Simulation summary

When LuLiO2 [I41/amd] (element: Li) is calculated with harmonic phonons in HSE06 (as a correction to r2SCAN's), the lowest optical phonon at Γ (negative if imaginary) by HSE06 is 105 cm⁻¹, the highest phonon at Γ without the LO shift by HSE06 is 532 cm⁻¹, the lowest phonon among the waves that double the cell (negative if imaginary) by HSE06 is 39 cm⁻¹, the most imaginary phonon (negative, or 0 if there is none) by HSE06 is 0 cm⁻¹, the top of the phonon spectrum by HSE06 is 697 cm⁻¹ and the mean phonon frequency by HSE06 is 296 cm⁻¹.

We ran harmonic phonons in HSE06 (as a correction to r2SCAN's) on K2PoF6 [P-31m] and found that its lowest optical phonon at Γ (negative if imaginary) by HSE06 is 29 cm⁻¹, its highest phonon at Γ without the LO shift by HSE06 is 519 cm⁻¹, its lowest phonon among the waves that double the cell (negative if imaginary) by HSE06 is 29 cm⁻¹, its most imaginary phonon (negative, or 0 if there is none) by HSE06 is 0 cm⁻¹, its top of the phonon spectrum by HSE06 is 521 cm⁻¹ and its mean phonon frequency by HSE06 is 186 cm⁻¹.

We ran harmonic phonons in HSE06 (as a correction to r2SCAN's) on Np2MgLi8O12 [P-1] (element: Np) and found that its lowest optical phonon at Γ (negative if imaginary) by HSE06 is 86 cm⁻¹, its highest phonon at Γ without the LO shift by HSE06 is 825 cm⁻¹, its lowest phonon among the waves that double the cell (negative if imaginary) by HSE06 is 51 cm⁻¹, its most imaginary phonon (negative, or 0 if there is none) by HSE06 is 0 cm⁻¹, its top of the phonon spectrum by HSE06 is 868 cm⁻¹ and its mean phonon frequency by HSE06 is 355 cm⁻¹.

We ran harmonic phonons in HSE06 (as a correction to r2SCAN's) on La2AcNpO8 [C2/c] (element: Np) and found that its lowest optical phonon at Γ (negative if imaginary) by HSE06 is 47 cm⁻¹, its highest phonon at Γ without the LO shift by HSE06 is 777 cm⁻¹, its lowest phonon among the waves that double the cell (negative if imaginary) by HSE06 is 21 cm⁻¹, its most imaginary phonon (negative, or 0 if there is none) by HSE06 is 0 cm⁻¹, its top of the phonon spectrum by HSE06 is 778 cm⁻¹ and its mean phonon frequency by HSE06 is 287 cm⁻¹.